Computed values

monoclinic HfO2(-111) hydroxylated to 2.3 terminal OH/nm² and 2.3 bridging OH/nm², reaction O-H* + Si2H6 → O-SiH3* + SiH4 (first ligand exchange), lateral cell size 1.31 nm²
functional: r²SCAN+rVV10
length of the newly formed Si–O bond in the product: 1.63 Å

m-zirconium(IV) oxide, C at the O position (CO), O site surrounded by 3 Zr atoms averaging 2.09 Å away, m_tot(q = +5) = 1 μB, m_tot(q = +4) = 0 μB, q = +4 not in its ground-state configuration
functional: r²SCAN
remark: it has rearranged away from the named sites; one charge is never the lowest (negative U); this method missed its lab check
(+4/+5) defect level above the top of the valence band: 1.86 eV
(+4/+5) defect level below the bottom of the conduction band: 2.29 eV

beta-Ga2O3 (C2/m), Cr on Ga's site, octahedral Ga site, charge +1, 2 unpaired electrons, no free-carrier scattering, 1e20 defects/cm³, averaged over directions
functional: r²SCAN + T-matrix and Boltzmann transport
remark: this method missed its lab check on dopants that give free carriers; the defect's scattering is probably a little low; leaves out scattering by the defect's spin or reorientation; the change in the bonds probably reaches beyond the atoms calculated
κ_L (300 K, boundary MFP 20 nm): 5.66 W m⁻¹ K⁻¹
κ_L (300 K, boundary MFP 100 nm): 9.10 W m⁻¹ K⁻¹
κ_L (300 K, boundary MFP 1000 nm): 13.8 W m⁻¹ K⁻¹

4H-carborundum (P6_3mc, No. 186), Cl at the C position next to a C antisite on the Si site (ClC–CSi), lowest-energy configuration for each charge state
functional: r²SCAN
remark: its two charges lie on unlike sites or axes; not checked against measurements
(+2/+3) defect level above the top of the valence band: 0.51 eV
pressure coefficient of ε(+3/+2) − E_V: 1 meV/GPa
pressure coefficient of the energy separation from the (+3/+2) level up to the CBM: 1 meV/GPa

WF6 adsorbed on bare amorphous Al2O3, coverage 0.90 per nm², intact
functional: r²SCAN+rVV10
remark: partly dissociated, with a bond stretched by over 18%; one small patch, and a learned potential made the glass; at best metastable, as a reacted form is lower in r2SCAN+rVV10
E_def(surface): 1.13 eV
E(adsorbate in adsorbed geometry) − E(relaxed free adsorbate): 3.09 eV
adsorbate-surface interaction energy E_int at the adsorbed geometry: -6.72 eV
E_c^nl contribution to E_ads: -0.30 eV

GeH4 adsorbed on hydroxylated wurtzite ZnO(10-10), with 3.0 terminal OH, 3.0 bridging OH and 3.0 H2O per nm², coverage 0.75 per nm², intact
functional: rev-vdW-DF2//r²SCAN+rVV10
remark: not checked against measurements
adsorption energy (negative if bound): -0.24 eV

CH3CH2CHC adsorbed on the Al/Ru-terminated RuAl(110) surface
functional: r²SCAN+rVV10//rev-vdW-DF2
remark: the same calculation in rev-vdW-DF2 missed its lab check; the slab's lower magnetic state isn't used
formation energy w.r.t. CH4(g) + H2(g): 3.01 eV

amorphous mixed oxide of indium, gallium and zinc in the atomic proportions 2:3:1, Zn atom (bonded to 4 O; 3.91 Å from the defect) at an O vacancy (charge 0; the missing O was bonded to 1 In and 2 Ga; nearest metals Ga at 1.7 Å, Ga at 1.8 Å, In at 2.6 Å, In at 3.2 Å and Zn at 3.5 Å)
functional: r²SCAN
remark: such values missed their lab check; a learned potential made the glass
⁶⁷Zn quadrupolar coupling constant C_Q: 37.8 MHz
quadrupole asymmetry parameter η: 0.67

O vacancy with 2 La in place of 2 Hf beside it near the interface of orthorhombic HfO2(100) on amorphous SiO2, depth into orthorhombic HfO2 from interface 1: 0.7 Å
functional: TASK
remark: one site in one model; shallow levels aren't counted; includes a wider rearrangement of the stack
favored charge state at E_F = E_V of orthorhombic HfO2: 0.00 e
stable charge q for E_F at the CBM of orthorhombic HfO2: -2 e

the reaction HCHO* → HCO* + H* on Ir(111) precovered with 7.8 Cl per nm², 1.03 nm² cell
functional: harmonic transition-state theory on RPBE//rev-vdW-DF2
remark: the layer rearranges into a higher form than its reference, and a lower one may exist; an adsorbed state may be short-lived; the search may have missed a lower arrangement of the layer; the reactant is unbound in this method, so this means little
lg(k_fwd/s⁻¹) at 200 °C: 9.3
lg(k_fwd/s⁻¹) at 300 °C: 9.9
lg(k_fwd/s⁻¹) at 400 °C: 10.3

bilayer of a-HfO2 on top of a-Al2O3, O atom (bonded to 4 Hf at 2.06 to 2.50 Å; 2.6 Å from the defect's centre; 4.3 Å into the amorphous HfO2 from the interface) at an O vacancy (charge 0; 5.1 Å into the amorphous HfO2 from the interface) in a stack
functional: HSE06 ΔSCF
remark: atoms' shifts narrowly missed their lab check; one small model of the interface
O 1s binding energy shift with respect to the same atom without the defect: 0.00 eV

BN (F-43m), Mg on B's site next to a vacancy of B, in the lowest form on its migration path
functional: PBEsol
remark: the pair may not be bound; not checked against measurements
relaxation volume (charge state -4, electron reservoir at the VBM): 14.3 Å^3
ΔV_rel (q = -4, E_F = E_C): 12.6 Å^3

amorphous InGaO_x (In/Ga = 2/1), O atom (bonded to 1 In and 2 Ga; 3.07 Å from the defect) at an O vacancy (charge 0; the missing O was bonded to 2 In and 2 Ga; nearest metals Ga at 1.6 Å, In at 2.1 Å, Ga at 2.2 Å, In at 2.4 Å and Ga at 3.4 Å)
functional: r²SCAN
remark: not checked against measurements; a learned potential made the glass; the structure isn't a minimum in HSE06; with the core hole its sign may differ
initial-state O 1s core-level binding energy shift relative to the O average in the defect-free film: -0.36 eV
change in the atom's initial-state O 1s binding energy on introducing the defect: -0.01 eV

zinc-blende GaAs (F-43m), S on As's site next to a vacancy of Ga, charge -1, spin 1/2, about Cs symmetry, nucleus: As with 4 Ga at 2.45 to 2.50 Å, 4.17 Å from the atom with the most spin, mean of 2 alike
functional: PBEsol on HSE06 geometries
arsenic-75 quadrupolar coupling constant C_Q: 12.9 MHz
∫(ρ↑ − ρ↓) dV over the atom's Voronoi cell: 0.037 electrons

aqueous oxidation of the Si-Si bond of SiH(NH2)2-SiH3 (a cluster model of silicon-rich nitride) by H2O2, stepwise oxidation mechanism, 3 additional explicit waters, etchant concentration 1 mol/L
functional: B3LYP-D4/C-PCM
remark: this method missed its lab check; rough, as its top isn't a saddle
increase in Gibbs energy at 25 °C across the pair of points setting the barrier in ωB97M-V: 48.7 kJ/mol

trigonal tungsten hemicarbide (W2C) (P-31m, No. 162), vacancy-mediated migration of Rh, substituting for W, as a complex with a vacant W site
functional: r²SCAN
q_Bader(Rh) at the transition state: -0.25 e
transition-state rhodium magnetic moment: 0 μB
relaxation volume at the saddle point: -4.0 Å^3
minimum Rh-C distance at the transition state: 2.13 Å
minimum Rh-W distance at the transition state: 2.66 Å

hexagonal zirconium boride (ZrB2) (P6/mmm, No. 191), interstitial Mn (Mn_i) diffusion
functional: r²SCAN
q_Bader(Mn) at the transition state: -0.15 e
transition-state manganese magnetic moment: 0.73 μB
relaxation volume at the saddle point: 17.5 Å^3
minimum Mn-Zr distance at the transition state: 1.95 Å
minimum Mn-B distance at the transition state: 1.96 Å

SiH3Cl on NiSi(111), Ni/Si-terminated, precovered with EtCp at 1.9 nm⁻², lateral cell area: 1.54 nm²
functional: optB88-vdW//rev-vdW-DF2
remark: the same calculation in rev-vdW-DF2 missed its lab check on clean surfaces; an adsorbed state may be short-lived; the clean surface's cell may differ in width; it binds differently on the clean surface
E_ads − E_ads(clean surface), positive if weaker: -0.08 eV

reaction 1/14 Mo5Si3(s) + SiH2I2(g) → 5/14 MoSi2(s) + 1/2 SiI4(g) + H2(g)
functional: r²SCAN+rVV10//rev-vdW-DF2
remark: not checked against measurements
ZPE-uncorrected reaction energy (electronic energies only): -0.36 eV
reaction Gibbs energy at 200 °C with all gaseous species at partial pressures of 1 bar: -0.52 eV
reaction Gibbs energy at 300 °C with all gaseous species at partial pressures of 1 bar: -0.55 eV
reaction Gibbs energy at 400 °C with all gaseous species at partial pressures of 1 bar: -0.58 eV

gaseous Te(NMe2), name: (dimethylamido)tellurium
functional: binary-encounter-Bethe (BEB) theory on Hartree-Fock orbitals with an ωB97M-V threshold
remark: not checked against measurements; its ionization threshold is unsure
total electron ionization cross section at 8 eV: 0.0826 Å²

zinc-blende gallium monophosphide (F-43m, No. 216), Ir at the Ga position (IrGa), overall spin moment 0 μB when the defect charge is 0, 1 μB when it is -1, metastable arrangement when it is -1
functional: HSE06
remark: the spin is unsure
(-1/0) defect level above the top of the valence band: 1.25 eV
(-1/0) defect level below the bottom of the conduction band: 1.01 eV

amorphous InGaO_x (In/Ga = 1/5), 13 O atoms (those within 4 Å of the defect) at an O vacancy holding one H (charge -1; as H on metal; the missing O was bonded to 3 Ga; nearest metals Ga at 1.4 Å, Ga at 1.9 Å, Ga at 2.0 Å, Ga at 3.2 Å and Ga at 3.5 Å)
functional: r²SCAN
remark: not checked against measurements; a learned potential made the glass; metals trap two of the electrons, and in HSE06 such forms are almost never as stable as charge +1; without the cell's charged background, about 0.2 eV higher per unit of positive charge
mean initial-state O 1s core-level shift (CLS) in binding energy vs. the same atoms without the defect: -0.07 eV

2H-MoS2 (space group P63/mmc) with As replacing 1.56% of the S atoms (5.8×10²⁰ cm⁻³), periodically doped bulk layered solid, neutral dopants, cell held at the pristine r2SCAN+rVV10 size and shape, no spin-orbit interaction
functional: TASK on r²SCAN+rVV10 geometries
remark: not checked against measurements
number of delocalised holes introduced per dopant: 1

single Co adatom on the Ru(0001) surface whose outermost layer is one-quarter Pb
functional: transition-state theory on r²SCAN+rVV10 with PBEsol's prefactor
remark: not checked against measurements; the adatom is metastable, as it's lower once it enters or rearranges the surface; the slab's magnetism may be an artefact; the added element's arrangement is assumed; the prefactor is assumed, and may be tenfold off
rate per path of the adatom exchange mechanism with a surface-layer atom at 25 °C: 6.4e-06 s⁻¹
rate per path of the adatom exchange mechanism with a surface-layer atom at 100 °C: 0.027 s⁻¹
rate per path of the adatom exchange mechanism with a surface-layer atom at 250 °C: 380 s⁻¹
rate per path of the adatom exchange mechanism with a surface-layer atom at 400 °C: 75000 s⁻¹

cubic Al3GaP4 (P-43m, No. 215), Fe at the Ga position (FeGa), ordered alloy
functional: DD-RSH-CAM
remark: this method missed its lab check
most positive stable charge state: 0.00 e
lowest thermodynamically stable charge state: -1 e

clean (111) surface of aluminum, surface Al atom (bonded to 9 Al, and to O and N of the adsorbate; 0.2 Å above the adsorbate-free surface's top heavy atom) beside intact adsorbed NO, 0.91 nm⁻² coverage
functional: r²SCAN ΔSCF on r²SCAN+rVV10 geometries
remark: its lab check passed, but had no case like this; at best metastable, as a reacted form is lower
Al 2p3/2 core-level binding energy (CLBE, Fermi-level reference, aligned to one measured peak): 72.91 eV
Al 2p3/2 chemical shift referenced to the substrate's own Al 2p3/2 line: 0.26 eV
Al 2p3/2 CLS in the initial-state approximation, relative to the substrate peak: -0.02 eV
final-state (screening) contribution to the Al 2p3/2 binding energy shift from the substrate line: 0.28 eV

(0001) face of beta-Si3N4 bearing 6.0 chlorine atoms and 6.0 NH groups per square nanometer, etch step (*N)2(*NH)SiCl + H2O(g) → (*N)2SiCl(OH)···*NH2 (H2O adding across the Si-N back bond (to *NH)), 1.50 nm² slab model
functional: RPBE//r²SCAN+rVV10
remark: not checked against measurements; other bonds change too; the product isn't quite the equation's
energy of reaction (infinitely separated reactants to product): 0.65 eV

gas-phase protolysis Mo((CH3)3CN)2(N(CH3)2)2 + N2H4 → Mo((CH3)3CN)2(N(CH3)2)(NH2NH) + HN(CH3)2
functional: transition-state theory with Eckart tunneling on PBE0-D3(BJ)//ωB97X-D3(BJ)
remark: the same calculation in ωB97M-V missed its lab check on rates
log₁₀ of the second-order rate constant (cm³ molecule⁻¹ s⁻¹) in the infinite-pressure limit at 100 °C: -21.2
log₁₀ of the second-order rate constant (cm³ molecule⁻¹ s⁻¹) in the infinite-pressure limit at 200 °C: -20.1
log₁₀ of the second-order rate constant (cm³ molecule⁻¹ s⁻¹) in the infinite-pressure limit at 300 °C: -19.3
log₁₀ of the second-order rate constant (cm³ molecule⁻¹ s⁻¹) in the infinite-pressure limit at 400 °C: -18.7

cubic AlSc (Pm-3m, No. 221), vacancy-mediated migration of Au, substituting for Sc, as a complex with a vacant Sc site
functional: PBEsol on r²SCAN geometries
remark: not checked against measurements
vacancy–solute binding energy, positive for attraction: 0.13 eV

amorphous InZnO_x (In/Zn = 1/2), mean spectrum of 8 random O atoms, quenched structure 5, no defects, broadening of 1 eV, energy axis shifted so the ZnO peak matches experiment
functional: r²SCAN with half a core hole
remark: not checked against measurements; a learned potential made the glass
O K-edge XAS peak cross-section (1st of 2 peaks): 0.88 Mb
absolute height of the 2nd of 2 peaks in the oxygen K-edge absorption spectrum: 0.93 Mb

GeSe glass, reaction Ge-Se + H2 → Ge-H + H-Se of one molecule with one Ge-Se bond, 3-bond average, typical sites
functional: rev-vdW-DF2 on r²SCAN+rVV10 geometries
remark: barely checked against measurements; a learned potential made the glass; probably about 0.2 eV too low, to judge by coupled cluster on molecules; many such bonds gave no path; at some sites the attacked bond doesn't fully break
activation barrier ΔE‡ referenced to the molecule's most stable precursor state at the bond: 1.47 eV

clean (111) surface of copper, C atom (bonded to 3 H and Cl) of intact adsorbed CH3Cl, 1.14 nm⁻² coverage
functional: r²SCAN ΔSCF on r²SCAN+rVV10 geometries
C 1s core-level binding energy (CLBE, Fermi-level reference, aligned to one measured peak): 285.81 eV